First-principles data

Within LAK on r²SCAN geometries, an In atom (bonded to 5 O; to 4 O without the defect; 3.47 Å from the defect) at an O vacancy (charge 0; the missing O was bonded to 3 Ga; nearest metals Ga at 1.7 Å, Ga at 1.9 Å, Ga at 2.4 Å, Ga at 2.8 Å and Zn at 3.3 Å) in amorphous InGaZnO4 (cooled at 3 K/ps) (remark: such values missed their lab check, which had only other elements; a learned potential made the glass) is found to have a C_Q (e²qQ/h) of ¹¹⁵In of 150 MHz. An In atom (bonded to 4 O at 2.05 to 2.15 Å) in amorphous phase of In-Ga-Zn-O with 2:1:1 cation stoichiometry (defect-free, quenched sample 5) was studied in r²SCAN with semicore states (remark: such values missed their lab check, which had only other elements; a learned potential made the glass), where its C_Q (e²qQ/h) of ¹¹⁵In equals 419 MHz.